DFT results

α-cristobalite SiO$_2$(101) with 4.9 NH$_2$/nm², reaction N-H* + AlCl3 → N-AlCl2* + HCl (first ligand exchange), 1.63 nm² cell by transition-state theory on r2SCAN+rVV10 (remark: this method missed its lab check on barriers; a higher saddle may lie on the way; the products lie above the transition state; the surface is metastable, as it has a lower form) -> log10 of the rate constant of crossing the barrier in s⁻¹ (from the adsorbed state, 100 °C) -2.5, log10 of the rate constant of crossing the barrier in s⁻¹ (from the adsorbed state, 200 °C) 0.5, log10 of the rate constant of crossing the barrier in s⁻¹ (from the adsorbed state, 300 °C) 2.5, log10 of the rate constant of crossing the barrier in s⁻¹ (from the adsorbed state, 400 °C) 3.8
otherwise H-terminated Si(110), reaction GeH3SiH3(g) → GeH2SiH3* + H* (dissociative adsorption) at two bonded surface atoms (bare Si and bare Si), 1.25 nm² cell by transition-state theory on HSE06-D3(BJ)//r2SCAN+rVV10 with a ωB97M-V cluster correction (remark: r2SCAN+rVV10 missed its lab check on barriers) -> log10 of the rate constant of crossing the barrier in s⁻¹ (from the adsorbed state, 800 °C) 10.4, log10 of the rate constant of crossing the barrier in s⁻¹ (from the adsorbed state, 1000 °C) 10.8